Simulation summary

With PET-OMAD-S (machine-learned potential), we obtain for tetragonal WMoO6 (P4/mmm, No. 123) a lowest ω_opt(Γ) (< 0 if imaginary) of -289.8 cm^-1. Calculations on tetragonal HfW2VO8 (P-4m2, No. 115) with PET-OMat-S (machine-learned potential) (remark: doubtful: it relaxed to a cell whose proportions differ from the given one's by over 8%) yield a lowest ω_opt(Γ) (< 0 if imaginary) of 45.39 cm^-1.